First-principles data

the reaction HI* → H* + I* on Ru(0001) precovered with 1.3 dmpd per nm² (1.59 nm² cell, dmpd: 2,4-dimethylpentadienyl) was studied in RPBE//rev-vdW-DF2 (remark: the saddle is mainly another motion than the bond's breaking), where its reverse activation barrier from the separately adsorbed products equals 2.41 eV.
Within LAK on r2SCAN geometries, an O atom (bonded to 4 In; 2.71 Å from the defect) at interstitial H (charge -1; as H on metal; nearest metals In at 1.9 Å, In at 2.0 Å, In at 2.8 Å, In at 3.3 Å and In at 3.6 Å) in amorphous In2O3 (remark: such values missed their lab check; a learned potential made the glass; usually not the lowest form at this charge; the sign means little, as η is near 1) is found to have a quadrupole coupling C_Q of ¹⁷O of 2.55 MHz.
Within DD-RSH-CAM, substitutional rhodium on the zirconium site in ordered Hf0.5Zr0.5O2 (Cmmm, orthorhombic) (remark: less sure for a partly filled d or f shell; an unsure finite-size correction) is found to have a transition level above valence band (-3/-5) of 6.20 eV and a transition level below conduction band (-3/-5) of 0.33 eV.
Within PBEsol on r2SCAN geometries, dissolved In in RuTi (Pm-3m) (rich limits set by the pure elements or spontaneous vacancies, ignoring other compounds) (remark: the same calculation in r2SCAN missed its lab check; this route is in doubt) is found to have an equilibrium activation energy of diffusion by Ru vacancies, from its most stable site (Ru-rich) of 9.06 eV, an equilibrium activation energy of diffusion by Ti vacancies, from its most stable site (Ru-rich) of 4.91 eV, an equilibrium activation energy of diffusion by Ru vacancies, from its most stable site (Ti-rich) of 5.21 eV and an equilibrium activation energy of diffusion by Ti vacancies, from its most stable site (Ti-rich) of 7.10 eV.
Within HSE, a complex of substitutional hafnium on the zirconium site and substitutional magnesium on the zirconium site in baddeleyite (ZrO2) (charge -1, spin 1/2, about C1 symmetry, nucleus: O with 3 Zr at 2.03 to 2.18 Å, 2.87 Å from the atom with the most spin) (remark: this charge is never the stable one) is found to have a net p spin on the atom (in its PAW sphere) of 0.026 electrons.
Within rev-vdW-DF2//r2SCAN+rVV10, the etch step *RuF4 + *F → RuF5(g) (the Ru is an adatom, and takes F from the terrace) on RuAl(110) with 9.0 F per square nanometre adsorbed on its terrace (1.00 nm² cell) (remark: not checked against measurements; includes a rearrangement of the surface; its electronic state is in doubt; other bonds change too; r2SCAN+rVV10's magnetism here may be an artefact) is found to have an activation barrier (from the start of the path) of 0.50 eV and a reverse barrier (from the adsorbed products) of 0.01 eV.
Within HSE06 ΔSCF on r2SCAN+rVV10 geometries, a C atom (in C8H10O2Ru; bonded to 3 C and Ru; one of 2 alike) of the adsorbed product of the step Ru(dmbd)(CO)3 → Ru(dmbd)(CO)2* + CO (dmbd = 2,3-dimethylbutadiene) on OH-terminated m-HfO2(-111) (terminal OH: 2.3 nm⁻², bridging OH: 2.3 nm⁻²) (coverage 0.76 per nm²) (remark: not checked against measurements; the product may have lower forms) is found to have a core-level C 1s binding-energy shift (relative to C bonded to 3 C and Ru in gaseous Ru(dmbd)(CO)3) of -1.08 eV.
Within r²SCAN, a free-standing (001) slab, 2.8 nm thick, of Al3Zr (I4/mmm, tetragonal) (D023 structure, 19 atomic layers, both faces Al-terminated and cut 2.14 Å above the next Al/Zr layer) is found to have a relaxed interlayer spacing (layers 1 and 2 from the top) of 2.087 Å, a relaxed interlayer spacing (layers 2 and 3 from the top) of 0.049 Å and a relaxed interlayer spacing (layers 3 and 4 from the top) of 2.063 Å.
Within r2SCAN+rVV10, Cu on Hf's site in 1T-HfS2 (P-3m1) is found to have a Bader charge of the Cu atom (defect charge +1) of 0.66 e, a Bader charge of the Cu atom (defect charge 0) of 0.82 e, a Bader charge of the Cu atom (defect charge -2) of 0.78 e and a Bader charge of the Cu atom (defect charge -3) of 0.51 e.
The recoil ejection of H from the surface of surface obtained by adding 13.7 H atoms per nm² to bare Cu(111) (kick along the outward normal to the H atom, which has 3 H-Cu bonds to the surface and is outermost, 0.66 nm² cell at 0 K) was studied in r2SCAN molecular dynamics (remark: this method missed its lab check on differences between elements' cohesive energies; from the kinematics of one elastic head-on hit from behind, so not a sputtering threshold), where its minimum He ion energy to give the threshold recoil equals 4.19 eV, its minimum Ne ion energy to give the threshold recoil equals 14.9 eV, its minimum Ar ion energy to give the threshold recoil equals 28.0 eV, its minimum Kr ion energy to give the threshold recoil equals 57.3 eV, its minimum Xe ion energy to give the threshold recoil equals 89.0 eV and its minimum electron energy to give the threshold recoil equals 1.24 keV.
Within r2SCAN+rVV10, the reaction O-SiMe2(NMe2)* + O → O-SiOMe(NMe2)* + Me (ligand's substitution by a radical; following O-H* + SiMe2(NMe2)2 → O-SiMe2(NMe2)* + HNMe2; the grafted Si is bonded to one O of the surface) on α-cristobalite SiO2(101) with 4.9 single silanols per nm² (1.63 nm² cell) (remark: not checked against measurements) is found to have a reaction energy (from the separated reactants to the separated products) of -2.36 eV.
Within HSE, substitutional vanadium on the zirconium site in zircon (ZrSiO4) is found to have a distance from the V atom to its nearest neighbour, O (charge +1) of 1.97 Å, a displacement of the V atom from the lattice site (charge +1) of 0.00 Å, a distance from the V atom to its nearest neighbour, O (charge 0) of 2.06 Å, a displacement of the V atom from the lattice site (charge 0) of 0.00 Å, a distance from the V atom to its nearest neighbour, O (charge -1) of 2.02 Å and a displacement of the V atom from the lattice site (charge -1) of 0.20 Å.
An O atom (bonded to 4 In; 3.93 Å from the defect) at interstitial H (charge +1; as a hydroxyl; nearest metals Zn at 2.2 Å, In at 2.6 Å, In at 2.7 Å, In at 2.7 Å and In at 2.9 Å) in amorphous In-Zn oxide (In:Zn = 1:1) was studied in r²SCAN (remark: not checked against measurements; a learned potential made the glass; without the cell's charged background, about 0.2 eV higher per unit of positive charge; with the core hole its sign may differ), where its initial-state O 1s binding-energy shift (relative to its element's mean in the defect-free film) equals 0.00 eV and its initial-state O 1s binding-energy shift (relative to the same atom without the defect) equals -0.09 eV.
antipolar orthorhombic (Pbca) HfO2 with Mg on 6.25% of the cation sites and W on 6.25% of the cation sites (stress-free, one quasi-random Hf28Mg2W2O64 cell) was studied in LDA (remark: not checked against measurements), where its energy relative to the polar Pca21 phase equals -13.2 meV per formula unit.
Within HSE06 on r2SCAN geometries, an O atom (bonded to 1 In and 3 Ga; 3.13 Å from the defect) at an O vacancy (charge 0; the missing O was bonded to 3 In and 1 Ga; nearest metals Ga at 1.8 Å, In at 2.0 Å, In at 2.0 Å, In at 2.8 Å and In at 3.6 Å) in non-crystalline In-Ga oxide of metal composition In:Ga = 1:2 (remark: such values missed their lab check; a learned potential made the glass; the sign means little, as η is near 1) is found to have a quadrupole coupling C_Q of ¹⁷O of 4.03 MHz.
the reaction HfCp2Cl* → HfCp2* + Cl* on Si-terminated HfSi(210) (axes b < c < a) was studied in RPBE//rev-vdW-DF2 (remark: the top lies below the separated reactants or products), where its activation barrier from the adsorbed reactant equals 0.35 eV.
A Zn atom (bonded to 4 O; to 5 O without the defect; 2.59 Å from the defect) at an O vacancy holding one H (charge -1; as H on metal; the missing O was bonded to 1 In, 1 Ga and 2 Zn; nearest metals Ga at 1.9 Å, Zn at 2.1 Å, In at 2.4 Å, Zn at 2.6 Å and In at 3.3 Å) in amorphous In-Ga-Zn oxide (In:Ga:Zn = 1:1:4) was studied in r²SCAN (remark: not checked against measurements; a learned potential made the glass; it may ionize in a larger cell; metals trap two of the electrons, and in HSE06 such forms are almost never as stable as charge +1; without the cell's charged background, about 0.2 eV higher per unit of positive charge; with the core hole its sign may differ), where its initial-state Zn 1s binding-energy shift (relative to its element's mean in the defect-free film) equals 0.04 eV and its initial-state Zn 1s binding-energy shift (relative to the same atom without the defect) equals -0.12 eV.
Within ωB97X-D3(BJ), the gas-phase insertion pathway from SiH(CH3)3 + GeH2 to CH3GeH2SiH(CH3)CH3 is found to have a Si-C distance (reacting bond in the first reactant) of 1.87 Å, a Si-C Mayer bond order (reacting bond in the first reactant) of 1.11 and a Hirshfeld charge on the Si in the first reactant of 0.36 e.
the SiH2Cl2 + HBr → SiH2BrCl + HCl protolysis transition state in the gas phase (singlet path) was studied in ωB97X-D3(BJ), where its H-Cl distance (forming bond) equals 1.35 Å and its H-Cl Mayer bond order (forming bond) equals 0.78.
one Nb atom on free-standing pristine monolayer 1T-SnS2 was studied in RPBE on r2SCAN+rVV10 geometries (remark: not checked against measurements; may not be converged; assumes that the spin changes freely; a lower state that displaces an atom of the sheet isn't counted), where its barrier to pass through the sheet from its deepest site equals 1.43 eV.
A Ga atom (bonded to 4 O; 3.28 Å from the defect) at an O vacancy with one H 3.4 Å away (charge -1; as H on metal; the missing O was bonded to 3 In and 1 Ga; the metals nearest to the vacant site are Ga at 1.5 Å, Zn at 1.9 Å, Ga at 2.2 Å, Zn at 3.2 Å and Ga at 3.3 Å) in amorphous form of InGaZnO4 was studied in r²SCAN (remark: such values missed their lab check; a learned potential made the glass; metals trap two of the electrons, and in HSE06 such forms are almost never as stable as charge +1), where its quadrupole coupling C_Q of ⁷¹Ga equals 11.6 MHz and its field-gradient asymmetry η equals 0.45.
one Si atom on free-standing pristine monolayer 1H-WS2 was studied in r2SCAN+rVV10 (remark: r2SCAN+rVV10 missed the one such barrier measured; bonds of the sheet break open), where its energy relative to the free atom (at the transition state for passing through) equals 1.96 eV.
An O atom (neighbours Ga at 1.87 Å (which has 4 O), Zn at 1.95 Å (4 O), Zn at 2.01 Å (4 O), Zn at 2.05 Å (4 O)) in amorphous Ga-Zn oxide (Ga:Zn = 1:2) (defect-free, quenched sample 1, 1 eV broadening, energy scale calibrated to ZnO's measured peak) was studied in LAK with a full core hole on r2SCAN geometries (remark: such values missed their lab check; a learned potential made the glass), where its onset of the O K-edge absorption (where the cross-section reaches 0.25 Mb) equals 532.76 eV, its centroid of the O K-edge absorption (over 528 to 548 eV) equals 538.50 eV, its peak energy of the O K-edge absorption (1st of 2 peaks) equals 537.4 eV and its peak energy of the O K-edge absorption (2nd of 2 peaks) equals 542.1 eV.
a short-circuited metal-insulator-metal stack of Ni(001), tetragonal P42/nmc ZrO2(100) and Ni(001) (8 cation planes thick, clamped to the polar phase's lattice, pseudocubic indices, fourfold axis in the plane along the polar phase's long axis, fcc Ni strained to fit the film, abrupt single-domain model) was studied in LDA on r2SCAN+rVV10 geometries (remark: not checked against measurements), where its energy relative to the same capacitor with a polar film equals 49 meV per formula unit and its part of the energy relative to the polar capacitor that comes from the two interfaces and the field equals 0.16 J/m².